Computed values

We ran r²SCAN+rVV10 on Pca2_1 HfO₂:(Al,Si) with 12.5% Al and 6.25% Si on the cation sublattice and 3.12% charge-compensating V_O on the O sublattice (fully relaxed at zero stress, one Hf₂₆Al₄Si₂O₆₂ special quasirandom structure, uniform switching path that exchanges the polar and spacer layers) (remark: includes an atom's hop to another site) and found that its transition-state cell volume normalised by the number of cation sites is 34.30 Å^3 and its theoretical energy gap (at the transition state) is 3.73 eV.

When a sulfur substitutional on oxygen complexed with a lutetium substitutional on hafnium (SO–LuHf) in monoclinic hafnium dioxide [P2₁/c] (lowest formation energy configuration for each q) is calculated with HSE06 (remark: not checked against measurements), the lowest diagonal component of the elastic dipole tensor in its principal axes, for charge state +3 and a Fermi level at the valence band edge (positive if it swells the crystal) is 9.1 eV, the intermediate principal value of the elastic dipole tensor (positive = expansive) for charge state +3, Fermi level at the VBM is 21.9 eV and the maximum principal elastic dipole, charge +3, E_F − E_VBM = 0 (positive for expansion) is 23.0 eV.

We ran harmonic transition-state theory on RPBE//rev-vdW-DF2 on CH₃CH₂OH(ad) → CH₃CH₂O(ad) + H(ad) on EtCp/Rh(111) (EtCp precoverage 1.9 × 10¹⁴ cm⁻²) (in-plane cell area 1.57 nm²) (remark: any barrier to entering the layer is left out) and found that its common logarithm of the reaction probability per surface collision from the gas phase at 300 °C, layer blocking not included is -11.8.

We ran HSE06 + transition-state theory with a kT/h prefactor on the oxygen vacancy near the interface between Al₂O₃ and As-terminated In₀.₅Ga₀.₅As(001) (1.8 Å into the amorphous Al2O3 from interface 1, the upper As-terminated (001) face of In0.5Ga0.5As against Al2O3, total charge +2, reaction: H in the O vacancy + H on a nearby anion → the vacancy + H2) (remark: one path at one site in one model; the H2 is bound to the site; not checked against measurements) and found that its log10 of the ZPE-corrected reverse rate constant in s⁻¹ at 125 °C is 8.7 and its log10 of the ZPE-corrected reverse rate constant in s⁻¹ at 400 °C is 10.7.

We ran detailed balance with unit sticking on rev-vdW-DF2 on Ru(Me-amd)2(CO)2 adsorbed on Al-terminated RuAl(100) (Me-amd: N,N'-dimethylacetamidinate) (remark: this method missed its lab check on binding energies) and found that its desorption rate constant at 200 °C, log10(k/s⁻¹) is -1.2 and its desorption rate constant at 300 °C, log10(k/s⁻¹) is 2.9.

We ran HSE06 on interstitial hydrogen complexed with a boron vacancy (Hᵢ–V_B) in boron nitride [F4̄3m] (charge 0, spin 1, about C3v symmetry, nucleus: N with 3 B at 1.51 to 1.53 Å, with the most spin, mean of 3 alike) and found that its a_iso(¹⁴N) is 21.8 MHz, its dipolar hyperfine coupling T of ¹⁴N (A∥ = A_iso + 2T) is 14.1 MHz, its ¹⁴N nuclear quadrupole coupling constant is 1.77 MHz, its asymmetry of the EFG tensor is 0.11, its N↑ − N↓ in the atom's Voronoi cell is 0.517 electrons and its N_s↑ − N_s↓ in the atom's PAW sphere is 0.022 electrons.

When Cd-doped layered hexagonal ZnO (8.33% of cation sites, layers held flat) (in-plane cell vectors of the wurtzite phase's (0001) plane scaled by -3% biaxial strain, one special quasi-random Zn₄₄Cd₄O₄₈ cell) is calculated with r²SCAN+rVV10, the mean atomic charge of Zn from Bader analysis is 1.26 e, the mean atomic charge of Cd from Bader analysis is 1.25 e and the mean atomic charge of O from Bader analysis is -1.26 e.

When P substituting for Ta in amorphous Ta₅₀C₂₅N₂₅ (avg. over sites) is calculated with PBEsol on r²SCAN geometries (remark: not checked against measurements; a learned potential made the glass), the substitutional energy with respect to bulk phosphorus and bulk tantalum is 2.20 eV.

When the band of the Si-O stretch of O bonded to B and Si (mixed with the bend of OH bonded to Si; bend of OH bonded to B; the higher in wavenumber of 2 such; one mode per cell) at the reacting site after the step B-O-H* + Hf(NMe2)4 → B-O-Hf(NMe2)3* + HNMe2 (earlier: BCl3 binds at O-H and loses Cl as HCl, then H2O replaces the grafted group's Cl with OH, releasing HCl (twice)) on low-cristobalite SiO₂(101) (single-silanol coverage: 4.9 nm⁻²) (in-plane cell area of 1.6 nm²) is calculated with rev-vdW-DF2 (remark: such values missed their lab check in r2SCAN+rVV10; the product may have lower forms), the harmonic vibrational frequency is 1071 cm⁻¹.

When a shorted thin-film capacitor of wurtzite-structured AlN(0001) with O-terminated RuO₂(101) as top and bottom electrodes (8 cation planes thick, rutile RuO2 strained to fit the film, single domain, polarized from bottom to top, with one N vacancy in the outermost layer at the bottom interface, one per 50 Å², neutral cell, planes counted from the interface that the polarization points away from) is calculated with r²SCAN+rVV10 (remark: not checked against measurements; an electrode reconstructed; the defect may be spread over several sites), the out-of-plane polar cation–anion displacement in cation layer 1 is 0.88 Å, the out-of-plane polar cation–anion displacement in cation layer 2 is 0.57 Å, the out-of-plane polar cation–anion displacement in cation layer 3 is 0.57 Å, the out-of-plane polar cation–anion displacement in cation layer 4 is 0.57 Å, the out-of-plane polar cation–anion displacement in cation layer 5 is 0.57 Å and the out-of-plane polar cation–anion displacement in cation layer 6 is 0.57 Å.

When the ligand transfer F* + Si(CH3)3(NMe2) → NMe2* + SiF(CH3)3, which hands NMe2 to a top Hf atom (originally bonded to 6 F) on HfF4(100) (1.52 nm² cell) is calculated with r²SCAN+rVV10, the ΔZPE of activation from the adsorbed state is -0.03 eV, the ZPE correction to E_TS (referenced to separated reactants) is -0.01 eV, the ZPVE correction to the adsorption energy before reaction is 0.01 eV and the ΔZPE of reaction (separated reactants → separated products) is 0.01 eV.

We ran HSE06 on r²SCAN+rVV10 geometries on a bilayer of WSSe (Se-W-S from the bottom) on WSSe (S-W-Se from the bottom) in AbA BcB stacking (under a vertical pressure of 8 GPa, sites lettered from the bottom, anions in capitals) (remark: not checked against measurements) and found that its splitting between the two highest valence bands at K is 149 meV and its ⟨φ⟩_top − ⟨φ⟩_bottom (layer averages of the electrostatic potential at the atoms) is -103.7 mV.

We ran r2SCAN on a tungsten substitutional on indium complexed with a carbon substitutional on oxygen (WIn–CO) in bixbyite indium sesquioxide (In site (6 × O, 2.13–2.23 Å), q = +3) (remark: such values missed their lab check) and found that its defect-induced change in the 1s binding energy of one oxygen atom 1.5 Å from the center of the defect (initial-state model, relative to the perfect crystal) is 3.14 eV, its defect-induced change in the 1s binding energy of one oxygen atom 2.3 Å from the center of the defect (initial-state model, relative to the perfect crystal) is 2.19 eV, its mean initial-state O 1s binding energy shift of 2 atoms at 2.4 Å from the defect centre, relative to the pristine crystal is 1.85 eV, its defect-induced change in the 1s binding energy of one oxygen atom 2.8 Å from the center of the defect (initial-state model, relative to the perfect crystal) is 1.82 eV, its defect-induced change in the 1s binding energy of one oxygen atom 3.6 Å from the center of the defect (initial-state model, relative to the perfect crystal) is 1.14 eV and its defect-induced change in the 1s binding energy of one oxygen atom 3.7 Å from the center of the defect (initial-state model, relative to the perfect crystal) is 0.79 eV.

We ran r²SCAN+rVV10 on tetragonal (P42/nmc) Hf0.5Zr0.5O2 with Ge on 3.12% of the cation sites and Ce on 3.12% of the cation sites (stress-free, one quasi-random Hf15Zr15GeCeO64 cell) and found that its Z*(Ge), mean is 3.84 e, its Z*(Hf), mean is 5.32 e, its Z*(Zr), mean is 5.41 e, its Z*(Ce), mean is 5.34 e and its Z*(O), mean is -2.66 e.

When a zirconium substitutional on zinc (ZrZn) in MgZn₃Se₄ [P4̄3m] (alloy with an ordered atomic arrangement) is calculated with HSE06, the shortest Zr–Se separation, defect charge +2 is 2.54 Å, the Zr displacement from the ideal lattice site, charge state +2 is 0.01 Å, the shortest Zr–Se separation, defect charge +1 is 2.60 Å, the Zr displacement from the ideal lattice site, charge state +1 is 0.01 Å, the shortest Zr–Se separation, defect charge 0 is 2.66 Å and the Zr displacement from the ideal lattice site, charge state 0 is 0.02 Å.

We ran r2SCAN on interstitial O near the interface of Al2O3 on Ge(001) (0.1 Å into the amorphous Al2O3 from interface 2, the lower (001) face of Ge against Al2O3, bonded to 1 Al + 2 Ge at charge 0, bonded to 2 Ge at charge -2, Fermi level at the VBM of Ge, against O2 molecules) (remark: one site in one model; includes a wider rearrangement of the stack; its rebonding leaves an atom further out short of a bond; the defect moves or rebonds away from this site; not converged with the cell's size; not checked against measurements) and found that its formation energy of the defect with charge q = -1 is -0.68 eV and its formation energy of the defect with charge q = -2 is -0.40 eV.